DFT results

HfZrN2Br2, sheet, +1.5% uniaxial strain in its plane, at right angles to a shortest lattice vector
functional: LDA
hole conductivity effective mass (directional harmonic mean): 1.506 m0
strain energy: 1.709 meV atom⁻¹
2D uniaxial stress σ (positive in tension): 2.138 N/m

tetragonal ZrHf3Se8 [P-42m]
functional: RPBE
remark: doubtful
hole conductivity effective mass (directional harmonic mean): 0.806 m0

tetragonal CuAgO [P4_322]
functional: PBEsol
remark: doubtful: the gap is so narrow that the bands may be inverted
hole conductivity effective mass (directional harmonic mean): 0.518 m0

hexagonal Ga2SeS [P-6m2], -1.2% biaxial strain in the (0001) plane
functional: r2SCAN+rVV10
hole conductivity effective mass (directional harmonic mean): 0.406 m0
strain energy: 3.201 meV atom⁻¹
⟨σ_∥⟩ (tension positive): -1.748 GPa

cadmium(II) iodide, 2D sheet
functional: WC
hole conductivity effective mass (directional harmonic mean): 0.757 m0

trigonal AlGa4InP6 [P3m1]
functional: PBE
hole conductivity effective mass (directional harmonic mean): 0.325 m0

alpha-trisilicon tetranitride, -1% uniaxial strain along [0001]
functional: GFN1-xTB (tight binding)
remark: doubtful
hole conductivity effective mass (directional harmonic mean): 2.605 m0

tetragonal Nb2KRbO6 [P4/mmm], -1.6% uniaxial strain along [001]
functional: TPSS
remark: doubtful
hole conductivity effective mass (directional harmonic mean): 1.431 m0